Simulation summary

According to rev-vdW-DF2, orthorhombic WMo3Te8 (Pmm2) (-1% [100] uniaxial strain) has a longest distance from Te to its first shell of neighbours of 2.736 Å and a mean transverse strain of 0.200 %.